Computed values

lanthanum chromite (Pnma, orthorhombic); HSE; calculated bandgap: 4.41 eV; vs measured: optical gap 3.4 eV (orthorhombic, optical measurement)
BPH4 (Amm2, orthorhombic); HSE; calculated minimum direct band gap: 6.00 eV
orthorhombic germanium monosulfide (Pnma, orthorhombic); r²SCAN+D4; E_exf per unit area: 26.9 meV/Å²
Ca4HfTi3Si4O20 (P-1, triclinic); PBE0; ε_inf: 3.60; lowest Γ-point optical vibrational wavenumber: 67 cm⁻¹; top of the phonon spectrum at Γ with the LO–TO correction applied: 1028 cm⁻¹
Cs3WO3N (P213); r²SCAN; D_calc: 5.35 g/cc; decomposition energy ΔEd (compound minus competing phases): -52 meV/atom; atomisation energy per atom: 4.69 eV atom⁻¹
AcAl2N3 (Cmc21); HSE; calculated bandgap: 3.34 eV
CrRh3O6 (R3, rhombohedral); r²SCAN (remark: the magnetic order is undecided); magnetic moment per atom: 0.30 μ_B/atom
TiMoSb3 (112) (P-4c2, tetragonal); r²SCAN; E_surf: 0.96 J/m²
vanadium antimonate (P21/m, monoclinic); r²SCAN+rVV10; magnetic moment per atom: 0.00 μ_B/atom
MgHf2RhPd2Sb3 (P3m1); r²SCAN; magnetic moment per atom: 0.00 μ_B/atom
TiB2O5 (R3m); a search for other structures (r²SCAN+U, from learned potentials' guesses); energy of the lowest-lying other polymorph found by crystal structure prediction with respect to the given structure: -92 meV/atom
Cu2Ti3Nb2O12 (C2); HSE06, of the electrons alone, at long wavelengths; refractive index anisotropy (Δn): 0.105; n: 2.206
Cs2GeCl2F2 (Pnma, orthorhombic); r²SCAN+rVV10; rigidity modulus: 8 GPa; Young's modulus E: 20 GPa
ZrCl2 (P63/mmc); optB86b-vdW; magnetic moment per atom: 0.00 μ_B/atom
AuHgCd2 (I4/mmm); r²SCAN; root-mean-square Fermi speed ⟨v_F²⟩^(1/2): 14.55 10⁵ m/s; intraband plasma frequency for a-axis polarisation: 8.59 eV; plasma energy along the b direction: 8.59 eV; intraband plasma frequency for c-axis polarisation: 8.68 eV
zirconium diselenide (R-3m, rhombohedral); r²SCAN+rVV10; D_calc: 5.23 g/cc; decomposition energy ΔEd (compound minus competing phases): 10 meV/atom; atomisation energy per atom: 5.35 eV atom⁻¹; vs measured: ZrSe2 (P-3m1): density 5.47 g/cm³, cohesive energy 5.09 eV per atom (heats of formation)